Calculated properties

amorphous InGaZnO4, O atom (neighbours Zn at 1.88 Å (which has 3 O), Zn at 1.98 Å (4 O), Zn at 2.05 Å (4 O), Zn at 2.12 Å (4 O); 2.34 Å from the defect) at an O vacancy (charge +2; the missing O was bonded to 2 In and 2 Zn; nearest metals Zn at 2.2 Å, In at 2.3 Å, In at 2.4 Å, Zn at 2.5 Å and Zn at 3.4 Å) | LAK with a full core hole on r2SCAN geometries (remark: such values missed their lab check; a learned potential made the glass) | defect-induced shift of the same atom's O K-edge onset -0.01 eV | O K-edge absorption centroid shift relative to the same atom without the defect -0.41 eV